| Compound | Symmetry | System | Theory | Mean transverse strain [%] |
|---|---|---|---|---|
| Cu2NF | P-4m2 | +1.2% uniaxial strain along [110] | DFT (PBE) | -0.513 |